compound  symmetry  case  experiment  method  remark  surface energy [J/m2]
HfVO4  Cmmm, No. 65  (100) facet, t_film = 6.5 Å  -  MACE-MPA-0 (machine-learned potential)  -  0.30
VMoO2  P-3m1, No. 164  (10-10) facet, t_film = 9.5 Å  -  PBEsol  doubtful: it includes the strain energy of another functional's geometry  -0.40
Hf2TiN3  Immm, No. 71  (010) facet, t_film = 6.7 Å  -  PET-MAD-S 1.6 (machine-learned potential)  -  1.44
MnP-type palladium monogermanide  Pnma, No. 62  (001) facet, t_film = 12.4 Å  -  PBE  doubtful: it includes the strain energy of another functional's geometry  1.17
GeSnSTe  R3m, No. 160  (11-20) facet, t_film = 6.3 Å  -  PBE  -  0.29
BaFe2S4  I4/m, No. 87  (100) facet, t_film = 7.3 Å  -  r²SCAN+rVV10  doubtful: it includes the strain energy of another functional's geometry  0.43
In2BSb3  Imm2  (100) surface, 4.2 Å film  -  PET-MAD-S 1.6 (machine-learned potential)  -  0.39
Mg2CdZnS4  P3m1, No. 156  (11-20) facet, t_film = 6.0 Å  -  SevenNet-0+D3(BJ) (machine-learned potential)  -  0.72
In3Sr  P63/mmc  (0001) surface, 10.0 Å film  -  WC  doubtful: it includes the strain energy of another functional's geometry  0.62
YAlGe  Cmcm, No. 63  (010) facet, t_film = 15.5 Å  -  PET-OMat-S (machine-learned potential)  -  1.16
MgIr2Si  Fm-3m, No. 225  (110) facet, t_film = 4.2 Å  -  r²SCAN  -  1.55
CuAl3  C2/m  (010) surface, 4.2 Å film  -  r²SCAN  doubtful: it includes the strain energy of another functional's geometry  1.19
TiGeO4  Cmmm, No. 65  (010) facet, t_film = 6.4 Å  -  PBEsol  -  0.74
K2CdZnBi2  P-6m2, No. 187  (11-20) facet, t_film = 7.2 Å  -  PBE  doubtful: it includes the strain energy of another functional's geometry  0.31
NaMgAs  P4/nmm, No. 129  (100) facet, t_film = 10.9 Å  -  LAK  doubtful: it includes the strain energy of another functional's geometry  0.64
InGa2Sb3  I-4m2, No. 119  (100) facet, t_film = 6.6 Å  -  r²SCAN  -  0.53
body-centered cubic elemental potassium  -  (110) facet, t_film = 7.5 Å  K (Im-3m): mean surface energy 0.12 J/m²  PBE  -  0.10
Ti2CN  R-3m, No. 166  (10-10) facet, t_film = 4.3 Å  -  PBEsol  -  3.64
MoAlB MAB phase  Cmcm, No. 63  (001) facet, t_film = 9.3 Å  -  r²SCAN+rVV10  doubtful: it includes the strain energy of another functional's geometry  3.23
yttrium orthoniobate  P2/c, No. 13  (001) facet, t_film = 5.3 Å  -  LDA  doubtful: it includes the strain energy of another functional's geometry  1.30
Sc2AlN3  Cmc2_1, No. 36  (100) facet, t_film = 5.3 Å  -  PBEsol  -  1.58
CoCu  P-6m2, No. 187  (11-20) facet, t_film = 8.6 Å  -  RPBE  doubtful: it includes the strain energy of another functional's geometry  1.65
zincblende gallium monophosphide  -  (110) facet, t_film = 7.7 Å  surface energy 1.9 J/m² (zinc-blende, (110) face)  PBE+D3(BJ)  -  0.99
NiCo2Si6  P-3m1, No. 164  (11-20) facet, t_film = 3.8 Å  -  r²SCAN  -  1.72
fcc copper  -  (110) facet, t_film = 3.8 Å  Cu (Fm-3m): mean surface energy 1.725 J/m² (crystal-vapor)  r²SCAN  doubtful: it includes the strain energy of another functional's geometry  1.78
Pd2GeSi  P21/m  (010) surface, 3.5 Å film  -  PBE  doubtful: it includes the strain energy of another functional's geometry  1.14
neighborite (sodium magnesium trifluoride)  -  (001) facet, t_film = 8.0 Å  -  PBEsol  -  0.67
B1 magnesium telluride  -  (001) facet, t_film = 11.9 Å  -  r²SCAN  -  0.27
ordered AlAs0.5Sb0.5  R3m, No. 160  (11-20) facet, t_film = 6.3 Å  -  PET-OMAD-S (machine-learned potential)  -  0.66
Ag2CuIn  P3m1, No. 156  (11-20) facet, t_film = 7.4 Å  -  PBEsol  -  0.69
Hf2TiC3  P-3m1  (10-10) surface, 11.1 Å film  -  PBE  doubtful: it includes the strain energy of another functional's geometry  3.88
K2S  Fm-3m  (111) surface, 8.6 Å film  -  PW91  doubtful: it includes the strain energy of another functional's geometry  0.17